Calculated properties

Cd4 Mn1 Se4 Te1 (I-4), neutral Vac(Se) center, 30-site supercell
functional: r2SCAN
net spin magnetisation per cell: 15 μ_B
largest on-site spin moment: 4.482 μ_B

Ge2 In2 O7 (Fd-3m), Mn(Ge) center, 1 out of 8
functional: r²SCAN+rVV10
net spin magnetisation per cell: 3 μ_B
largest on-site spin moment: 2.659 μ_B

β-InSe (P63/mmc), Sr substituting for In, 1 in 16
functional: rev-vdW-DF2
net spin magnetisation per cell: 0.996 μ_B
largest on-site spin moment: 0.157 μ_B

AgInTe2 (I-42d), Re substituting for Ag, 1 in 10
functional: PBEsol
remark: doubtful
net spin magnetisation per cell: 0.203 μ_B
largest on-site spin moment: 0.080 μ_B